First-principles data

Compound; Space group; Case; Theory; Result
Ti₂NbGe₂; No. 127; interstitial F; DFT (r2SCAN); "E_bind (single F interstitial) 2.45 eV; ΔV_rel(F_i) 9.9 Å³; net cell magnetic moment change ΔM for one added F atom 0.00 μ_B"
tantalum monoxide (TaO); No. 221; -; DFT (r2SCAN); "elastic shear modulus 180 GPa; Young modulus 445 GPa"
CsYZnTe₃; No. 63; -; hybrid DFT (HSE06); theoretical band gap Eg 2.1 eV
YFe10Si2; C2/m; -; DFT (r2SCAN); volume per atom 13 Å³/atom
MgZr₄N₅(312̄) surface; No. 12; -; DFT (r2SCAN); γ_surf 1.5 J/m2
Hf4BN3; R-3m; -; r²SCAN+rVV10; magnetization M 0.0 μB/atom
BiMg₂₄Al₁₅N₃₂; No. 1; -; r²SCANh; E_f -1.0 eV atom⁻¹
ordered ZnSn₀.₅Ge₀.₅P₂; No. 82; -; r²SCAN+rVV10; "elastic shear modulus 49 GPa; Young modulus 121 GPa"